Calculated properties

| Compound | Symmetry | Theory | ΔHf [eV/atom] |
|---|---|---|---|
| Ac2O7Sn2 | Fd-3m | DFT (r2SCAN) | -2.76 |